Simulation summary

MgZrAuAg in F-43m
functional: PBEsol+SOC
second-order elastic constant C44: 60.58 GPa
Hill-averaged Poisson ratio: 0.352
longitudinal acoustic velocity (polycrystalline average): 4.232 km/s
transverse sound velocity v_t of the polycrystalline aggregate: 2.020 km/s
θ_D from the mean sound velocity: 256.8 K

Pd5Au2Cu in I4/mmm
functional: EAM (force field)
second-order elastic constant C44: 64.09 GPa
Hill-averaged Poisson ratio: 0.386
longitudinal acoustic velocity (polycrystalline average): 4.129 km/s
transverse sound velocity v_t of the polycrystalline aggregate: 1.781 km/s
θ_D from the mean sound velocity: 243.1 K